Crystal & System & Functional & Remark & Stable charge state q at E$_{F}$ = E$_{V}$ (GaN) [e] & q (E$_{F}$ at GaN CBM) [e] \\
\hline
C on Ga's site with added H near the interface of Al2O3 on GaN(0001) & 5.9 Å into the GaN from interface 1, the Ga face, (0001), of GaN against Al2O3 & r2SCAN & one site in one model; shallow levels aren't counted; the passivant doesn't stay bonded at the defect & 2 & 0.00 \\